Calculated properties

At the r2SCAN+D3(BJ)-ATM level, antimony replacing zinc in Zn<sub>2</sub>Ti<sub>3</sub>O<sub>8</sub> (#12) (1 in 4) (remark: doubtful) shows a calculated largest energy gap near the Fermi level of 1.350 eV.

According to r2SCAN+D3(BJ)-ATM, the neutral vanadium vacancy in CrVO4-type PVO<sub>4</sub> (#63) (36-atom cell) (remark: not the ground state) has a calculated largest energy gap near the Fermi level of 0.352 eV and a calculated HOMO-LUMO gap of 0.201 eV.

According to MACE-MPA-0 (machine-learned potential), Zr<sub>4</sub>CoAg(101) surface (#124) (8.3 Å film) has a surface energy of 1.51 J/m2.

At the BEEF-vdW level, a neutral Mg-on-Al antisite in MgAu8Al2 (P-1) (33-atom cell) shows an electronic density of states near the Fermi level (within about 0.4 eV) of 0.255 states/eV per atom.

According to LDA, phosphorus replacing oxygen (2-fold site) in NaInGe<sub>2</sub>O<sub>6</sub> pyroxene (1 in 24) (remark: doubtful: it includes the strain energy of another functional's geometry) has a substitutional energy of 5.49 eV.

According to r2SCAN+rVV10, the neutral boron vacancy in HfRh<sub>3</sub>B (#221) (35-atom cell) has a maximum local spin moment of 0.066 μB.

According to HSE06, La<sub>2</sub>Rh<sub>3</sub>Ge (#194) (remark: doubtful: it includes the strain energy of another functional's geometry) has a heat of formation of -0.93 eV per atom.

According to HSE06, Al substituting for Hg (site 3 of 3) in Cd5Hg3Te8 (Cm) (1 in 9) has a calculated HOMO-LUMO gap of 0.000 eV.

At the PBEsol level, Nb<sub>2</sub>NiGe<sub>2</sub> (#12) shows a heat of formation of -0.51 eV per atom.

According to PBEsol, KCO<sub>2</sub>H(100) surface (#63) (5.8 Å film) has a surface energy of 0.25 J/m2.

At the LDA level, the (11-20) surface of Ca3STe2 (P-3m1) (8.6 Å film) shows an E<sub>vac</sub> − E<sub>VBM</sub> of 4.69 eV.

At the r2SCAN+D3(BJ) level, SrMg<sub>5</sub>In<sub>2</sub>(010) surface (#71) (8.7 Å film) shows a surface energy of 0.77 J/m2.

According to MN15-L, the neutral aluminum vacancy (site 1 of 3) in Ga<sub>3</sub>Al<sub>3</sub>N<sub>2</sub>P<sub>4</sub> (#6) (24-atom cell) (remark: doubtful: the moment doesn't fit the electron count, so bands are partly filled on this k-mesh) has a total magnetization of the cell of 1.889 μB and a maximum local spin moment of 0.309 μB.

At the HSE06 level, InGa<sub>4</sub>Bi (#191) (remark: doubtful: it includes the strain energy of another functional's geometry) shows a heat of formation of 0.12 eV per atom.

At the r²SCAN level, MgScAu<sub>2</sub> (#194) shows an a of 4.547 Å and a lattice parameter c of 8.591 Å.

At the BLYP level, Sr<sub>2</sub>HfZrO<sub>6</sub> (#83) shows a heat of formation of -3.59 eV per atom.

According to HSEsol, the (11-20) surface of ScTiSnN (P63mc) (7.9 Å film) (remark: doubtful: it includes the strain energy of another functional's geometry) has a surface energy of 1.64 J/m2.

At the HSE06 level, ZrW<sub>2</sub>MoN<sub>2</sub>(110) surface (#99) (8.5 Å film) shows a calculated electronic band gap of 0.00 eV.

According to HSE06+D3(BJ), MgZnBi (#12) has an electronic density of states near the Fermi level (within about 0.2 eV) of 0.171 states/eV per atom.

At the PBEsol level, ZrPt<sub>4</sub>Pd(010) surface (#63) (11.9 Å film) shows a surface energy of 2.47 J/m2.

According to PBEsol, Cd<sub>2</sub>Pb<sub>3</sub>Sn<sub>3</sub>S<sub>8</sub> (#25) has a cell volume per atom of 23.3 Å3/atom.

At the r2SCAN+rVV10 level, CaPtGe(100) surface (#44) (4.3 Å film) (remark: doubtful: it includes the strain energy of another functional's geometry) shows a surface energy of 1.17 J/m2.

At the HSEsol level, Mg<sub>4</sub>Ag<sub>3</sub>Sn(11-20) surface (#166) (7.1 Å film) shows a vacuum work function of 3.93 eV.

According to vdW-DF-C09, LaY<sub>2</sub>Cu(110) surface (#123) (4.9 Å film) (remark: doubtful: it includes the strain energy of another functional's geometry) has a surface energy of 1.20 J/m2.